Within transition-state theory on r2SCAN+rVV10 (no better than guessing on published processes), the initial uptake of bis(acetylacetonato)dicarbonylruthenium with no inhibitor on unterminated Ru(0001) versus AlN(0001) bearing three NH2 and one NH3 per four top-layer Al atoms (one on each atom) (P_prec = 10 Pa) (remark: this method missed its lab check on sticking probabilities; first steps on ideal surfaces, not a film's selectivity; this approach missed its lab check on selectivity; uptake on AlN may be too high; uptake on Ru(0001) may be too high) is found to have a base-10 logarithm of the uptake rate on Ru(0001) relative to AlN at 150 °C of 13.3, a base-10 logarithm of the uptake rate on Ru(0001) relative to AlN at 250 °C of 11.4 and a base-10 logarithm of the uptake rate on Ru(0001) relative to AlN at 350 °C of 10.4.